First-principles data

## Al$_{3}$Zr (space group I4/mmm), suspended (001)-oriented film, 3.66 nm in thickness,, D0₂₃ structure, 25 atomic layers, Al-terminated on both faces with the cut 2.14 Å above the next Al/Zr layer, 300 K, current along [010]
PBEsol on rescaled r²SCAN geometries results
remark: not checked against measurements
ballistic conductance per unit width at E − E$_{F}$ = -0.2 eV: 19.1 G₀/nm
ballistic conductance per unit width at E − E$_{F}$ = -0.1 eV: 20.2 G₀/nm
ballistic conductance per unit width at E − E$_{F}$ = +0.1 eV: 21.6 G₀/nm
ballistic conductance per unit width at E − E$_{F}$ = +0.2 eV: 23.6 G₀/nm

## TaC (space group Fm-3m), free-standing 1.74 nm thick (110) film, 11 atomic layers, 300 K, current along [001]
PBEsol + non-self-consistent spin-orbit coupling on rescaled r²SCAN geometries results
remark: not checked against measurements
ballistic-limit G/W: 17.6 G₀/nm
ballistic conductance per unit cross-sectional area: 0.788 ×10¹⁵ S/m²
Sharvin conductance per unit area relative to the bulk value: 0.831
conductivity normalised by its bulk value at the same constant τ: 0.620

## Ni$_{2}$Al$_{3}$ (space group P$\bar{3}$m1), suspended (11$\bar{2}$0)-oriented film, 1.4 nm in thickness,, 7-layer slab at 300 K, current in the [0001] direction
RPBE on rescaled r²SCAN geometries results
remark: not checked against measurements
ballistic-limit G/W: 10.2 G₀/nm
ballistic conductance per unit cross-sectional area: 0.556 ×10¹⁵ S/m²
Sharvin conductance per unit area relative to the bulk value: 1.24
conductivity normalised by its bulk value at the same constant τ: 0.977

## PtAl (space group P2$_{1}$3), suspended (100)-oriented film, 1.22 nm in thickness,, ordered adsorption of 4.2 O atoms per nm² on the upper surface of a film 10 atomic layers thick, both surfaces ending in Al/Pt and cut 0.92 Å above the next Al/Pt layer, current flow at 300 K along the in-plane <100> direction that conducts less
PBEsol on rescaled r²SCAN geometries results
remark: not checked against measurements
ballistic-limit G/W: 3.65 G₀/nm
ballistic conductance per unit cross-sectional area: 0.233 ×10¹⁵ S/m²
Sharvin conductance per unit area relative to the bulk value: 1.11
conductivity normalised by its bulk value at the same constant τ: 0.873
ballistic conductance relative to the clean film along the same crystal direction: 0.731

## CuAl$_{2}$ (space group I4/mcm), suspended (100)-oriented film, 0.8 nm in thickness,, [010] transport at 300 K, 8-atomic-layer slab with two Al-terminated surfaces, each cleaved 1.09 Å above the underlying Al layer, top side carrying an ordered O adlayer of 3.5 × 10¹⁴ atoms/cm²
RPBE on rescaled r²SCAN geometries results
remark: not checked against measurements; partly reconstructed from the ideal cut
ballistic-limit G/W: 5.55 G₀/nm
ballistic conductance per unit cross-sectional area: 0.527 ×10¹⁵ S/m²
Sharvin conductance per unit area relative to the bulk value: 0.559
conductivity normalised by its bulk value at the same constant τ: 0.438
ballistic conductance relative to the clean film along the same crystal direction: 0.719

## NbAs (space group I4$_{1}$md), suspended (112)-oriented film, 1.81 nm in thickness,, asymmetric slab of 16 atomic layers, Nb-terminated top surface, T = 300 K, transport along [1$\bar{1}$0]
PBEsol on rescaled r²SCAN geometries results
remark: not checked against measurements; functionals differ widely on its moments
ballistic-limit G/W: 3.41 G₀/nm
ballistic conductance per unit cross-sectional area: 0.147 ×10¹⁵ S/m²
Sharvin conductance per unit area relative to the bulk value: 2.39
conductivity normalised by its bulk value at the same constant τ: 0.876
majority-spin ballistic conductance fraction G$_{maj}$/(G$_{maj}$ + G$_{min}$): 43 %

## Pt$_{2}$Si (space group I4/mmm), suspended (112)-oriented film, 0.81 nm in thickness,, 4-layer slab at 300 K, current in the [11$\bar{1}$] direction
RPBE on rescaled r²SCAN geometries results
remark: not checked against measurements
ballistic-limit G/W: 8.55 G₀/nm
ballistic conductance per unit cross-sectional area: 0.804 ×10¹⁵ S/m²
Sharvin conductance per unit area relative to the bulk value: 1.02
conductivity normalised by its bulk value at the same constant τ: 0.846

## RuSi (space group Pm$\bar{3}$m), suspended (111)-oriented film, 1.77 nm in thickness,, 21 atomic layers thick, Si-terminated top and bottom, current in the [1$\bar{2}$1] direction at 300 K
r2SCAN results
remark: not checked against measurements
ballistic-limit G/W: 11.1 G₀/nm
ballistic conductance per unit cross-sectional area: 0.485 ×10¹⁵ S/m²
Sharvin conductance per unit area relative to the bulk value: 1.12
conductivity normalised by its bulk value at the same constant τ: 0.860

## HfSi$_{2}$ (space group Cmcm), suspended (010)-oriented film, 0.97 nm in thickness,, atomic layers: 6, termination: Si on Hf (both faces), unrelaxed first interlayer spacing: 2.10 Å, temperature: 300 K, current direction: [001]
r2SCAN results
remark: not checked against measurements
ballistic conductance per unit width at E − E$_{F}$ = -0.2 eV: 10.6 G₀/nm
ballistic conductance per unit width at E − E$_{F}$ = -0.1 eV: 11.1 G₀/nm
ballistic conductance per unit width at E − E$_{F}$ = +0.1 eV: 9.52 G₀/nm
ballistic conductance per unit width at E − E$_{F}$ = +0.2 eV: 8.40 G₀/nm

## Pd$_{2}$Al$_{3}$ (space group P$\bar{3}$m1), suspended (10$\bar{1}$0)-oriented film, 3 nm in thickness,, 25 atomic layers thick, Al-terminated top and bottom, current in the [1$\bar{2}$10] direction at 300 K
RPBE on rescaled r²SCAN geometries results
remark: not checked against measurements
ballistic conductance per unit width at E − E$_{F}$ = -0.2 eV: 19.7 G₀/nm
ballistic conductance per unit width at E − E$_{F}$ = -0.1 eV: 19.5 G₀/nm
ballistic conductance per unit width at E − E$_{F}$ = +0.1 eV: 19.0 G₀/nm
ballistic conductance per unit width at E − E$_{F}$ = +0.2 eV: 20.3 G₀/nm

## Al$_{3}$Hf (space group I4/mmm), suspended (112)-oriented film, 3.05 nm in thickness,, D0₂₂ (tI8) phase, 13-atomic-layer film, temperature 300 K, current flowing along [1$\bar{1}$0]
RPBE on rescaled r²SCAN geometries results
remark: not checked against measurements
ballistic-limit G/W: 11.7 G₀/nm
ballistic conductance per unit cross-sectional area: 0.294 ×10¹⁵ S/m²
Sharvin conductance per unit area relative to the bulk value: 0.647
conductivity normalised by its bulk value at the same constant τ: 0.389

## AuAl$_{2}$ (space group Fm$\bar{3}$m), suspended (110)-oriented film, 0.64 nm in thickness,, 3-layer slab at 300 K, current in the [001] direction
r2SCAN results
remark: not checked against measurements
ballistic conductance per unit width at E − E$_{F}$ = -0.2 eV: 6.50 G₀/nm
ballistic conductance per unit width at E − E$_{F}$ = -0.1 eV: 6.38 G₀/nm
ballistic conductance per unit width at E − E$_{F}$ = +0.1 eV: 6.43 G₀/nm
ballistic conductance per unit width at E − E$_{F}$ = +0.2 eV: 6.21 G₀/nm

## TaN (space group P$\bar{6}$m2), suspended (0001)-oriented film, 1.3 nm in thickness,, 9-atomic-layer slab, Ta termination on both surfaces, ordered N overlayer adsorbed on the upper one at a coverage of 6.7 atoms/nm², 300 K, current ∥ [11$\bar{2}$0]
PBEsol on rescaled r²SCAN geometries results
remark: not checked against measurements; a slightly lower magnetic state may exist
ballistic conductance per unit width at E − E$_{F}$ = -0.2 eV: 9.21 G₀/nm
ballistic conductance per unit width at E − E$_{F}$ = -0.1 eV: 8.83 G₀/nm
ballistic conductance per unit width at E − E$_{F}$ = +0.1 eV: 7.04 G₀/nm
ballistic conductance per unit width at E − E$_{F}$ = +0.2 eV: 6.69 G₀/nm

## Re (space group P63/mmc), free-standing 1.91 nm thick (10-10) film, 16 atomic layers, both faces Re-terminated and cut 0.80 Å above the next layer, 300 K, current along [1-210]
PBEsol + non-self-consistent spin-orbit coupling on rescaled r²SCAN geometries results
remark: not checked against measurements
ballistic-limit G/W: 21.3 G₀/nm
ballistic conductance per unit cross-sectional area: 0.868 ×10¹⁵ S/m²
Sharvin conductance per unit area relative to the bulk value: 0.892
conductivity normalised by its bulk value at the same constant τ: 0.705

## Os$_{2}$Al$_{3}$ (space group I4/mmm), suspended (110)-oriented film, 1.1 nm in thickness,, 5-layer slab at 300 K, current in the [1$\bar{1}$$\bar{1}$] direction
PBEsol + non-self-consistent spin-orbit coupling on rescaled r²SCAN geometries results
remark: not checked against measurements
ballistic-limit G/W: 5.37 G₀/nm
ballistic conductance per unit cross-sectional area: 0.379 ×10¹⁵ S/m²
Sharvin conductance per unit area relative to the bulk value: 1.32
conductivity normalised by its bulk value at the same constant τ: 0.787

## Ni$_{2}$Si (space group Pnma), suspended (100)-oriented film, 0.49 nm in thickness,, 12-layer slab, Ni-terminated on both sides, outermost Ni–Ni interlayer spacing 0.63 Å before relaxation, transport along [001] at 300 K
RPBE on rescaled r²SCAN geometries results
remark: not checked against measurements
ballistic-limit G/W: 4.49 G₀/nm
ballistic conductance per unit cross-sectional area: 0.692 ×10¹⁵ S/m²
Sharvin conductance per unit area relative to the bulk value: 1.17
conductivity normalised by its bulk value at the same constant τ: 0.864

## TiSi$_{2}$ (space group Cmcm), suspended (110)-oriented film, 1.82 nm in thickness,, 32-layer slab, Si-terminated on both sides, outermost Si–Si interlayer spacing 0.40 Å before relaxation, transport along [001] at 300 K
RPBE on rescaled r²SCAN geometries results
remark: not checked against measurements
ballistic-limit G/W: 6.27 G₀/nm
ballistic conductance per unit cross-sectional area: 0.264 ×10¹⁵ S/m²
Sharvin conductance per unit area relative to the bulk value: 0.722
conductivity normalised by its bulk value at the same constant τ: 0.399

## HfN (space group Fm$\bar{3}$m), suspended (100)-oriented film, 1.13 nm in thickness,, 5-layer slab at 300 K, current in the [011] direction
r2SCAN results
remark: not checked against measurements
ballistic conductance per unit width at E − E$_{F}$ = -0.2 eV: 13.8 G₀/nm
ballistic conductance per unit width at E − E$_{F}$ = -0.1 eV: 13.7 G₀/nm
ballistic conductance per unit width at E − E$_{F}$ = +0.1 eV: 13.8 G₀/nm
ballistic conductance per unit width at E − E$_{F}$ = +0.2 eV: 14.1 G₀/nm

## NbSi2 (space group P6222), free-standing 1.76 nm thick (0001) film, 8 atomic layers, 300 K, current along [10-10]
PBEsol on rescaled r²SCAN geometries results
remark: not checked against measurements
ballistic conductance per unit width at E − E$_{F}$ = -0.2 eV: 8.87 G₀/nm
ballistic conductance per unit width at E − E$_{F}$ = -0.1 eV: 8.80 G₀/nm
ballistic conductance per unit width at E − E$_{F}$ = +0.1 eV: 9.31 G₀/nm
ballistic conductance per unit width at E − E$_{F}$ = +0.2 eV: 9.20 G₀/nm

## Ru (space group P63/mmc), free-standing 2.99 nm thick (0001) film, 14 atomic layers, with 7.9 H atoms/nm² adsorbed in an ordered layer on the top face, 300 K, current along [1-100]
RPBE on rescaled r²SCAN geometries results
remark: not checked against measurements
ballistic-limit G/W: 53.9 G₀/nm
ballistic conductance per unit cross-sectional area: 1.38 ×10¹⁵ S/m²
Sharvin conductance per unit area relative to the bulk value: 1.00
conductivity normalised by its bulk value at the same constant τ: 0.831
ballistic conductance relative to the clean film along the same crystal direction: 0.956

## Au (space group Fm$\bar{3}$m), suspended (111)-oriented film, 0.71 nm in thickness,, thickness: 3 atomic layers, top-side adsorbate: ordered Cl at 6.8 atoms/nm², temperature: 300 K, transport direction: [10$\bar{1}$]
PBEsol on rescaled r²SCAN geometries results
remark: not checked against measurements; the adsorbed atoms are so close that they probably repel and overlap
ballistic conductance per unit width at E − E$_{F}$ = -0.2 eV: 5.99 G₀/nm
ballistic conductance per unit width at E − E$_{F}$ = -0.1 eV: 6.34 G₀/nm
ballistic conductance per unit width at E − E$_{F}$ = +0.1 eV: 5.76 G₀/nm
ballistic conductance per unit width at E − E$_{F}$ = +0.2 eV: 5.67 G₀/nm

## W (space group Im$\bar{3}$m), suspended (110)-oriented film, 1.12 nm in thickness,, thickness: 5 atomic layers, top-side adsorbate: ordered F at 7 atoms/nm², temperature: 300 K, transport direction: [1$\bar{1}$$\bar{1}$]
RPBE on rescaled r²SCAN geometries results
remark: not checked against measurements
ballistic conductance per unit width at E − E$_{F}$ = -0.2 eV: 13.3 G₀/nm
ballistic conductance per unit width at E − E$_{F}$ = -0.1 eV: 13.1 G₀/nm
ballistic conductance per unit width at E − E$_{F}$ = +0.1 eV: 14.5 G₀/nm
ballistic conductance per unit width at E − E$_{F}$ = +0.2 eV: 15.3 G₀/nm

## OsAl (space group Pm$\bar{3}$m), suspended (100)-oriented film, 3.15 nm in thickness,, 21 atomic layers thick, Al-terminated top and bottom, current in the [011] direction at 300 K
PBEsol + non-self-consistent spin-orbit coupling on rescaled r²SCAN geometries results
remark: not checked against measurements
ballistic conductance per unit width at E − E$_{F}$ = -0.2 eV: 47.1 G₀/nm
ballistic conductance per unit width at E − E$_{F}$ = -0.1 eV: 44.6 G₀/nm
ballistic conductance per unit width at E − E$_{F}$ = +0.1 eV: 39.2 G₀/nm
ballistic conductance per unit width at E − E$_{F}$ = +0.2 eV: 36.3 G₀/nm